Calculated properties

reaction Ta(NH3)Cp(CO)3* → TaCp(CO)3* + NH3* on N-terminated ε-TaN(10-11) by rev-vdW-DF2 -> Ta-N distance in the transition state (breaking bond) 3.06 Å, magnitude of the transition state's imaginary frequency (rigid slab) 128 cm-1, net Bader charge on the adsorbate in the transition state -3.07 e, zero-point correction to the forward barrier -0.03 eV